{"formula": "LaRh4Si4Sm", "sg": "Cmmm", "xc": "HSE06", "theoretical energy gap [eV]": 0.00}
{"formula": "Fe5Ni2PdPt2", "sg": "P4/mmm", "xc": "HSE06", "theoretical energy gap [eV]": 0.00}
{"formula": "BiInMgSn(110)", "sg": "P4mm", "case": "12.2 Å film", "xc": "r2SCAN", "theoretical energy gap [eV]": 0.00}
{"formula": "Ta3W3Si2Ge", "sg": "P-62m", "xc": "WC", "theoretical energy gap [eV]": 0.00}
{"formula": "Te4Ti(110)", "sg": "P4/mcc", "case": "18.2 Å film", "xc": "LDA", "theoretical energy gap [eV]": 0.00}
{"formula": "Ni6Sc2Si", "case": "(0001)-cut slab, about 11 Å thick (on the ordered crystal's own axes), with Pd for the outermost Ni", "xc": "HISS", "theoretical energy gap [eV]": 0.00}
{"formula": "In2SiS5", "sg": "P1", "xc": "AK13", "theoretical energy gap [eV]": 2.93}
{"formula": "AuInPd4(100)", "sg": "C2/m", "case": "16.8 Å film", "xc": "HISS", "theoretical energy gap [eV]": 0.00}
{"formula": "Al4Ir3(0001)", "sg": "R-3m", "case": "20.2 Å film", "xc": "LDA", "theoretical energy gap [eV]": 0.00}
{"formula": "InAl3P3As", "sg": "Cm", "case": "(010) surface, 9.9 Å film", "xc": "mTASK", "theoretical energy gap [eV]": 2.05}
{"formula": "CoCu4Pt3", "sg": "C2", "xc": "HSE06", "theoretical energy gap [eV]": 0.00}
{"formula": "HITeZr", "sg": "R3m", "case": "2D sheet, 2 layers", "xc": "HSE06+D3(BJ)", "theoretical energy gap [eV]": 1.11}
{"formula": "FeNb2Pd(110)", "sg": "P4/mmm", "case": "7.9 Å film", "xc": "r2SCAN", "theoretical energy gap [eV]": 0.00}
{"formula": "Mo3Nb2Ta(010)", "sg": "Amm2", "case": "4.8 Å film", "xc": "HSE06", "theoretical energy gap [eV]": 0.00}
{"formula": "Ge2Sn(100)", "sg": "I-4m2", "case": "6.3 Å film, hydrogen-capped", "xc": "HSE06", "theoretical energy gap [eV]": 1.36}
{"formula": "AgAl8", "sg": "I4/mmm", "case": "(101) surface, 10.9 Å film", "xc": "LDA", "theoretical energy gap [eV]": 0.00}
{"formula": "C2FeGd", "sg": "Amm2", "xc": "PBEsol", "remark": "doubtful", "theoretical energy gap [eV]": 0.00}
{"formula": "Co2Ni8Zn(100)", "sg": "C2/m", "case": "6.1 Å film", "xc": "PBEsol+DMFT", "theoretical energy gap [eV]": 0.00}
{"formula": "Nb2Pt3(001)", "sg": "Immm", "case": "7.1 Å film", "xc": "HSE06", "theoretical energy gap [eV]": 0.00}
{"formula": "Ga4MgSr(11-20)", "sg": "P-6m2", "case": "4.4 Å film", "xc": "PBEsol", "theoretical energy gap [eV]": 0.00}
{"formula": "Hf3S4SeTe", "sg": "Cm", "xc": "HSE12s", "theoretical energy gap [eV]": 0.61}
{"formula": "Cd2Hg2STe3(010)", "sg": "Cm", "case": "9.0 Å film", "xc": "HSE06", "theoretical energy gap [eV]": 1.70}
{"formula": "CGe8Sn(11-20)", "sg": "R3m", "case": "5.9 Å film", "xc": "r2SCAN", "theoretical energy gap [eV]": 0.00}
{"formula": "Al4Co2Ni", "sg": "R3m", "xc": "HSE06", "theoretical energy gap [eV]": 0.00}
{"formula": "TaAu5", "sg": "P-62m", "case": "(10-10) surface, 12.8 Å film", "xc": "r2SCAN", "theoretical energy gap [eV]": 0.00}
{"formula": "BaPt(11-20)", "sg": "P63/mmc", "case": "10.0 Å film", "xc": "HSE12", "theoretical energy gap [eV]": 0.00}
{"formula": "GeTaW", "sg": "P-62m", "xc": "r2SCAN+SOC", "theoretical energy gap [eV]": 0.00}
{"formula": "GeO4Pt", "sg": "Cmmm", "xc": "HISS", "theoretical energy gap [eV]": 2.58}
{"formula": "HfSe6Sn2", "sg": "P-31m", "xc": "rev-vdW-DF2", "theoretical energy gap [eV]": 0.00}
{"formula": "CIn4S2Si", "sg": "I-42m", "xc": "PBEsol+D3", "theoretical energy gap [eV]": 0.54}
{"formula": "Al3V5(100)", "sg": "I4/mmm", "case": "3.7 Å film", "xc": "HISS", "theoretical energy gap [eV]": 0.00}
{"formula": "FSeTl3", "sg": "P21/m", "xc": "HSE06", "theoretical energy gap [eV]": 0.79}